Calculated properties

Compound, Case, Theory, Remark, Result
amorphous TiO2 with 4.1 OH per nm², "MoCl5 adsorbed on a full inhibitor layer of (dimethylamino)trimethylsilane (bound by SiMe3(NMe2) + H* → SiC3H9* + C2H7N; 3.4 per nm²), less one molecule per cell,, 1.46 nm² cell", transition-state theory on r2SCAN+rVV10, not checked against measurements; one patch of a glass that a learned potential made; with estimated vibrations, Arrhenius activation energy for molecular desorption (400 °C) 0.85 eV; log10(ν_des / s⁻¹) for desorption of the intact molecule at 400 °C 18.6; common logarithm of k_des in s⁻¹ for the molecularly adsorbed species leaving intact at 250 °C 10.4; common logarithm of k_des in s⁻¹ for the molecularly adsorbed species leaving intact at 400 °C 12.2
bare TiN(100), "methanesulfonic acid adsorbed, 1.16 nm² cell", transition-state theory on optB88-vdW//r2SCAN+rVV10, not checked against measurements, Arrhenius activation energy for molecular desorption (250 °C) 0.83 eV; common logarithm of k_des in s⁻¹ for the molecularly adsorbed species leaving intact at 150 °C 7.1; common logarithm of k_des in s⁻¹ for the molecularly adsorbed species leaving intact at 250 °C 9.1; common logarithm of k_des in s⁻¹ for the molecularly adsorbed species leaving intact at 350 °C 10.3; common logarithm of k_des in s⁻¹ for the molecularly adsorbed species leaving intact at 450 °C 11.2
bare amorphous Al2O3, "HfCl4 adsorbed on a full inhibitor layer of (dimethylamino)trimethylsilane (bound by SiMe3(NMe2) → SiC4H12N* + CH3*; 0.9 per nm²), 1.11 nm² cell", transition-state theory on HSE06-D3(BJ)//r2SCAN+rVV10, not checked against measurements; one patch of a glass that a learned potential made; with estimated vibrations, Arrhenius activation energy for molecular desorption (250 °C) 2.61 eV; common logarithm of k_des in s⁻¹ for the molecularly adsorbed species leaving intact at 150 °C -12.5; common logarithm of k_des in s⁻¹ for the molecularly adsorbed species leaving intact at 250 °C -6.5; common logarithm of k_des in s⁻¹ for the molecularly adsorbed species leaving intact at 350 °C -2.5
amorphous SiO₂ with 4.1 OH per 100 Å² of surface, "MoO2Cl2 adsorbed on a full inhibitor layer of pyridine (bound by pyridine → pyridine*; 2.1 per nm²), 1.45 nm² cell", transition-state theory on r2SCAN+rVV10, not checked against measurements; one patch of a glass that a learned potential made; the slab has a lower form; with estimated vibrations, Arrhenius activation energy for molecular desorption (400 °C) 1.00 eV; log10(ν_des / s⁻¹) for desorption of the intact molecule at 400 °C 17.3; common logarithm of k_des in s⁻¹ for the molecularly adsorbed species leaving intact at 250 °C 7.6; common logarithm of k_des in s⁻¹ for the molecularly adsorbed species leaving intact at 400 °C 9.8; common logarithm of k_des in s⁻¹ for the molecularly adsorbed species leaving intact at 550 °C 11.1
bare W(110) surface, "TaCl5 adsorbed on a full inhibitor layer of aniline (bound by aniline → C6H6N* + ½ H2; 2.0 per nm²), less one molecule per cell,, 1.48 nm² cell", transition-state theory on rev-vdW-DF2//r2SCAN+rVV10, not checked against measurements; with estimated vibrations, Arrhenius activation energy for molecular desorption (400 °C) 4.26 eV; common logarithm of k_des in s⁻¹ for the molecularly adsorbed species leaving intact at 250 °C -23.3; common logarithm of k_des in s⁻¹ for the molecularly adsorbed species leaving intact at 400 °C -14.1; common logarithm of k_des in s⁻¹ for the molecularly adsorbed species leaving intact at 550 °C -8.3
clean a-HfO₂ surface, "MoOCl4 adsorbed, 1.19 nm² cell", transition-state theory on ωB97M-V//r2SCAN+rVV10, not checked against measurements; one patch of a glass that a learned potential made; the adsorbed molecule has a nearly broken bond, Arrhenius activation energy for molecular desorption (250 °C) 2.85 eV; common logarithm of k_des in s⁻¹ for the molecularly adsorbed species leaving intact at 150 °C -16.3; common logarithm of k_des in s⁻¹ for the molecularly adsorbed species leaving intact at 250 °C -9.8; common logarithm of k_des in s⁻¹ for the molecularly adsorbed species leaving intact at 350 °C -5.4; common logarithm of k_des in s⁻¹ for the molecularly adsorbed species leaving intact at 450 °C -2.2
bare Ru(0001) surface, "HfCl4 adsorbed on a full inhibitor layer of 1,3-dimethylimidazol-2-ylidene (bound by IMe → C5H7N2* + ½ H2; 3.8 per nm²), less one molecule per cell,, 1.57 nm² cell", transition-state theory on optB88-vdW//r2SCAN+rVV10, not checked against measurements; with estimated vibrations, Arrhenius activation energy for molecular desorption (250 °C) 0.90 eV; common logarithm of k_des in s⁻¹ for the molecularly adsorbed species leaving intact at 150 °C 6.9; common logarithm of k_des in s⁻¹ for the molecularly adsorbed species leaving intact at 250 °C 8.9; common logarithm of k_des in s⁻¹ for the molecularly adsorbed species leaving intact at 350 °C 10.3
a-Si₃N₄ slab terminated by NH₂ (4.3 nm⁻²) and NH (4.3 nm⁻²), "SiH3Cl adsorbed, 1.16 nm² cell", transition-state theory on r2SCAN+rVV10, not checked against measurements; one patch of a glass that a learned potential made; the slab has a lower form, Arrhenius activation energy for molecular desorption (250 °C) 0.71 eV; log10(ν_des / s⁻¹) for desorption of the intact molecule at 250 °C 17.0; common logarithm of k_des in s⁻¹ for the molecularly adsorbed species leaving intact at 150 °C 8.5; common logarithm of k_des in s⁻¹ for the molecularly adsorbed species leaving intact at 250 °C 10.1; common logarithm of k_des in s⁻¹ for the molecularly adsorbed species leaving intact at 350 °C 11.2; common logarithm of k_des in s⁻¹ for the molecularly adsorbed species leaving intact at 450 °C 12.0